Simulation summary

r²SCAN gives Ir6CrW (P-6m2) an interband ε2 (0.5 eV) of 88, an interband ε2 (0.75 eV) of 48, an interband ε2 (1 eV) of 36, an interband ε2 (1.25 eV) of 33, an interband ε2 (1.5 eV) of 33 and an interband ε2 (2 eV) of 35.